crystal  space group  system  theory  remark  result
tetragonal Ta4N3  I4/mmm  Ru_N, ordered phase, most stable inequivalent site, chemical-potential limits set by the elemental phases or by vacancies forming spontaneously, no other compounds considered  RPBE on r2SCAN geometries  not checked against measurements  defect formation energy of dissolved Ru, Ta-rich chemical potentials, bulk Ru reference 5.54 eV; defect formation energy of dissolved Ru, N-rich chemical potentials, bulk Ru reference 5.65 eV
the reaction WOF* → WO* + F* on Si-terminated tetragonal WSi2(112)  -  -  harmonic transition-state theory on r2SCAN+rVV10//rev-vdW-DF2  the same calculation in rev-vdW-DF2 missed its lab check on barriers  log10 of the forward rate coefficient in s⁻¹ at 200 °C 2.8; log10 of the forward rate coefficient in s⁻¹ at 300 °C 4.5; log10 of the forward rate coefficient in s⁻¹ at 400 °C 5.7; log10 of the site-normalized backward rate constant in s⁻¹ at unit coverages, 300 °C 1.5
gadolinium and niobium co-doped HfO2, monoclinic P21/c polymorph, 3.12% and 3.12% of cation sites respectively  -  zero pressure, one Hf30GdNbO64 SQS  LDA  -  average clamped static dielectric constant 17.9; ε_min^S (static, smallest principal value) 14.5; intermediate principal component of the static permittivity tensor (clamped) 18.7; greatest principal value of the static relative permittivity tensor at zero strain change 20.7
gas-phase dissociative electron attachment e⁻ + ScCl2(NHMe) → ScCl(NHMe)⁻ + Cl  -  -  ωB97M-V//ωB97X-D3(BJ)  not checked against measurements  thermodynamic threshold energy at 0 K 4.35 eV
a-Si3N4 with 4.3 NH2/nm² and 4.3 NH/nm²  -  reaction [C5H7O2]* + Ru(EtCp)(NC4H4) → EtCp* + [C5H7O2]Ru(NC4H4) (Ru(EtCp)(NC4H4) = (ethylcyclopentadienyl)(pyrrolyl)ruthenium) at a full inhibitor layer of acetylacetone (enol) (bound by Hacac + NH2* → C5H7O2* + NH3; 3.4 per nm²), less one molecule per cell,, cell footprint 1.16 nm², gas pressure set to 10 Pa  transition-state theory on r2SCAN+rVV10  not checked against measurements; from a constrained structure, not a true saddle; its edge-sharing tetrahedra may be unusually reactive; one patch of a glass that a learned potential made; the slab has a lower form; with estimated vibrations  log10 of the forward prefactor in s⁻¹ at 250 °C, with the adsorbed state as the initial state 12.2; log10[k(250 °C)/s⁻¹] for the adsorbed precursor state reacting -48.8
wurtzite gallium nitride  P63mc  Sb_Ga, electrically neutral  HSE06  -  on-site force constant of Sb along the softest direction 18.4 eV/Å²; Sb self-force constant in the principal direction of intermediate stiffness 18.9 eV/Å²; Sb self-force constant along the stiffest principal axis 18.9 eV/Å²
a parallel bilayer of WS2 with its upper layer shifted 5/12 of the cell's long diagonal from AbA AbA stacking  -  under a vertical pressure of 0.5 GPa, sites lettered from the bottom, anions in capitals, AbA BcB is at 1/3  r2SCAN+rVV10  not checked against measurements  enthalpy relative to AbA BcB stacking 9.42 meV per unit cell; spacing of the atomic planes bounding the van der Waals gap 3.130 Å; electrostatic potential of the top vacuum region relative to the bottom one -39.3 mV
amorphous SiO2 surface with an OH density of 4.1 nm⁻²  -  H2O adsorbed on a full inhibitor layer of ethanol (bound by EtOH + OH* → C2H5O* + H2O; 3.4 per nm²), slab cell with a surface area of 1.45 nm²  transition-state theory on HSE06-D3(BJ)//r2SCAN+rVV10  r2SCAN+rVV10 missed its lab check on layers' densities and losses; one patch of a glass that a learned potential made; the slab has a lower form  Arrhenius activation energy of molecular desorption at 250 °C 0.42 eV; log10 of the molecular desorption rate constant in s⁻¹ at 150 °C 11.4; log10 of the molecular desorption rate constant in s⁻¹ at 250 °C 12.4; log10 of the molecular desorption rate constant in s⁻¹ at 350 °C 13.1
an isolated pair of neutral He and Y atoms  -  lowest electronic state found, spin-unrestricted  scalar-relativistic LDA  unlike r2SCAN's  2M_S at R = 0.1 Å 3; 2M_S at R = 0.125 Å 3; 2M_S at R = 0.2 Å 3; 2M_S at R = 0.25 Å 3; 2M_S at R = 0.7 Å 1; 2M_S at R = 0.8 Å 1
SiH4* → SiH3* + H* on Si-terminated C54-TiSi2(111) with preadsorbed N(CH3)2 at 3.7 nm⁻²  -  lateral cell area: 1.36 nm²  optB88-vdW//rev-vdW-DF2  the same calculation in rev-vdW-DF2 missed its lab check on clean surfaces' barriers; an adsorbed state may be short-lived; it may split as it lands; the barrier may be far too high, as the top wasn't joined to the reactant; no saddle, as the path falls straight to the products  barrier along the proposed path, relative to the adsorbed reactant 0.62 eV
dissociation of adsorbed AlFI3 into adsorbed AlFI2 and I on the Al/Rh-terminated RhAl(110) surface  -  -  RPBE//rev-vdW-DF2  this method puts whole depositions too far uphill; an adsorbate has partly split; a bond is so stretched that an adsorbate may be little more than its pieces  reaction energy for separately adsorbed reactants and products -0.39 eV
gas-phase dissociative ionization e⁻ + CH2=NH → CH2⁺ + NH + 2 e⁻  -  parent molecule: methanimine  B2GP-PLYP-D3(BJ)//ωB97X-D3(BJ)  this method's mean absolute error is over its lab check's limit  thermodynamic threshold energy at 0 K 16.86 eV
clean Ge(111)-2×2 with adatoms  -  reaction B2H6(g) → BH3* + BH3(g) (dissociative adsorption; one BH3 stays on the Ge rest atom) at an adatom and the nearest rest atom (bare Ge and bare Ge), 1.66 nm² cell  rev-vdW-DF2//r2SCAN+rVV10  not checked against measurements  E_ads before reaction (negative = bound) -0.28 eV; reaction energy after desorption of the gaseous product, relative to the separated reactants 0.93 eV
amorphous In-Ga-Zn-O (In:Ga:Zn = 1:2:1)  -  O atom (bonded to 3 In and 1 Ga at 1.95 to 2.22 Å), undefected host, quenched structure no. 3  LAK on r2SCAN geometries  such values missed their lab check; a learned potential made the glass  ¹⁷O QCC (C_Q) 1.62 MHz
Ta  Im-3m  step along [001] on the (110) surface, unreconstructed, one layer high, from the vicinal (320) surface with terraces 11.6 Å wide  LDA on rescaled PBEsol geometries  the same calculation in r2SCAN+rVV10 missed its lab check  step formation energy E_step per unit cell along the step 508 meV; ledge energy per unit length 156.0 meV/Å
bulk tetragonal (P4mm) BaTiO3  -  at -2.2% biaxial strain in its (001) plane  HSE06 on r2SCAN+rVV10 geometries  not checked against measurements  computed band gap 3.41 eV
two-atom system of uncharged Si and Bi in free space  -  lowest state found, φ defined by V(r) = (Z_1Z_2e²/4πε_0r)φ(r)  scalar-relativistic r2SCAN  not checked against measurements  screening function at r = 0.25 Å 0.161; screening function at r = 0.3 Å 0.125; screening function at r = 0.35 Å 0.0985; screening function at r = 0.4 Å 0.0788; screening function at r = 0.45 Å 0.0634; screening function at r = 0.5 Å 0.0515
the W adatom on Si-terminated W5Si3-type W5Si3(110)  -  top atoms shifted to the lowest form found in the cut's own cell  RPBE  not checked against measurements  effective formation energy, measured from the perfectly stoichiometric bulk crystal at 300 °C 1.85 eV
two-atom system of uncharged N and Si in free space  -  most stable electronic state found, E = 0 for the dissociated atoms  scalar-relativistic Hartree-Fock  not checked against measurements  energy relative to the separated atoms at R = 0.9 Å 40.94 eV; energy relative to the separated atoms at R = 1 Å 22.95 eV; energy relative to the separated atoms at R = 1.1 Å 11.69 eV; energy relative to the separated atoms at R = 1.2 Å 5.009 eV; energy relative to the separated atoms at R = 1.3 Å 1.303 eV; energy relative to the separated atoms at R = 1.4 Å -0.529 eV
amorphous InGaZnO4 generated with a cooling rate of 3 K/ps  -  O atom (of a hydroxyl; neighbours Zn at 1.97 Å (which has 4 O), In at 2.12 Å (6 O); H at 0.971 Å; 0.97 Å from the defect) at interstitial H (charge +1; as a hydroxyl; nearest metals Zn at 2.4 Å, In at 2.7 Å, Zn at 2.9 Å, Ga at 3.0 Å and Zn at 3.0 Å)  r2SCAN ΔSCF  a learned potential made the glass; includes a lasting rearrangement of the glass; without the cell's charged background, about 0.2 eV higher per unit of positive charge  ΔBE(O 1s) relative to the O mean in the defect-free film 1.12 eV
Hf0.5Zr0.5O2:Zn (9.38 cat%) in the monoclinic P21/c phase with compensating V_O on 4.69% of sites  -  zero pressure, one Zr15Hf14Zn3O61 SQS  r²SCAN  not checked against measurements  mean electronic dielectric constant 4.57
Ba-doped polar orthorhombic ZrO2 (Pca2₁) with Ba on 6.25% of cation sites and charge-compensating vacancies on 3.12% of O sites  -  (111) film, equibiaxial strain +2%, one SQS realization, cell contents Zr30Ba2O62  r2SCAN+rVV10  the polar phase is strongly distorted  average effective coordination number of Ba 7.3; mean Ba bond length 2.644 Å; average effective coordination number of Zr 6.4; mean Zr bond length 2.142 Å; average effective coordination number of O 3.2; mean O bond length 2.145 Å
a-SiCN:H with 39 at.% H (modeled as Si36N22C28H54)  -  reaction Si-N + H2S → Si-SH + H-N of one molecule with one Si-N bond, at one 1.71 Å bond picked for a low transition state, with the attacked Si bonded to 4 N, and the leaving N to 1 H and 2 Si at angles of 112° and 127° to the bond, with the molecule beside it, before it reacts  r2SCAN+rVV10  the glass is a bond-switching model  d(Si–N) between the attacked and leaving atoms 1.71 Å; d(Si–S) between the attacked atom and the S from the molecule 3.89 Å; S–H distance (S from the molecule, H the transferred atom) 1.35 Å; separation between the departing nitrogen and the hydrogen being transferred 2.28 Å
atomic N adsorbed on Si(100)-(2×1), with one H on each dimer atom  -  coverage of 0.85 × 10¹⁴ cm⁻²  HSE06-D3//r2SCAN+rVV10  not checked against measurements; the gap nearly closes, so it's sensitive to the cell and method; a bond of the surface opens  adsorbate binding energy Eb (more negative = stronger binding) -4.42 eV; adsorption energy referenced to half a gas-phase N2 molecule 0.49 eV
(0001)-oriented α-Al2O3 with its surface hydroxylated to 15.3 bridging OH per nm²  -  Al atom (in C2H6Al; bonded to 2 C, and to 2 O of the surface) of the adsorbed product of the step O-SiMe3* + Al2Me6 → O-Al2Me5* + SiMe4 (earlier: SiMe3(NMe2) binds at O-H and loses NMe2 as HNMe2), coverage 0.73 × 10¹⁴ cm⁻²  HSE06 ΔSCF on r2SCAN+rVV10 geometries  not checked against measurements; the product may have lower forms  core-level Al 2p3/2 binding-energy shift (relative to Al bonded to 4 C in gaseous Al2Me6) -1.60 eV
non-crystalline In2O3  -  O atom (bonded to 4 In at 2.10 to 2.30 Å), undefected host, quenched structure no. 1  r²SCAN  such values missed their lab check; a learned potential made the glass  ¹⁷O QCC (C_Q) 3.24 MHz; electric field gradient asymmetry parameter 0.23
the aqueous reaction CH3COOH + Sn(OH)3(OSn(OH)3) → Sn(OH)3(OC(O)(CH3)) + Sn(OH)4  -  undissociated molecules at 1 mol/L in pure water, no explicit solvent  DLPNO-CCSD(T)/CBS//B3LYP-D4 plus ωB97M-V/SMD solvation  checked against only a few measurements  Gibbs free energy change for the reaction at 25 °C 16.2 kJ mol⁻¹
one added water molecule (whole or as two hydroxyls) in amorphous In-Zn oxide (In:Zn = 1:3)  -  at a site beside a void where it rests at charge 0 as two hydroxyls, with O bonded to Zn at 2.01 Å, Zn at 2.04 Å, Zn at 2.06 Å, and O bonded to Zn at 2.04 Å, Zn at 2.08 Å, Zn at 2.09 Å  HISS  a learned potential made the glass; not checked against measurements, and a related check on crystals missed; one site in one model  E(2 OH) − E(intact molecule) -1.32 eV
hexagonal tantalum disilicide  P6222  Cu diffusion by exchange with a vacancy, substituting for Ta, as a complex with a vacant Ta site  PBEsol on r2SCAN geometries  not checked against measurements; an upper bound; activation energies built on it missed their lab check  Em (3D) 5.37 eV; E_saddle,max (solute hops) − E_min (solute–vacancy pair) 1.79 eV
interstitial H near the interface of SiO2 on the polar faces of GaN  -  3.4 Å into the amorphous SiO2 from interface 2, the N face, (000-1), of GaN against SiO2, bonded to 1 O at charge +1, bonded to 1 Ga at charge -1, Fermi level at the VBM of GaN, against H2 molecules  HISS  one site in one model; includes a wider rearrangement of the stack; not checked against measurements  formation energy of the defect with charge q = -1 3.76 eV
interstitial B at the Σ7 (321)[-111] symmetric tilt grain boundary in bcc W  -  areal density of 1 B per 0.38 nm² of interface, extension normal to the interface at 0 K, in-plane cell vectors frozen, 60-site bicrystal, minimum width 5.5 Å, interfaces 13 Å apart, strain relative to the B-free bicrystal length, tensile stress positive  RPBE  not fully relaxed  tensile stress at 16.5% strain 22.4 GPa; tensile stress at 18% strain 23.5 GPa
Cl in place of one N atom 0.8 Å below the N-terminated ε-TaN(10-11) surface  -  Cl shifts off the site during geometry optimization  BEEF-vdW on rescaled rev-vdW-DF2 geometries  the same calculation in rev-vdW-DF2 missed its lab check on pure metals; metastable, as the impurity lies lower away from the site  substitution energy (Cl taken from gaseous HCl minus ½ H2, N returned to gaseous NH3 minus 3/2 H2) -0.17 eV; segregation energy E_seg with respect to the same type of site at a depth of 4.8 Å (negative if this site is favoured) -5.97 eV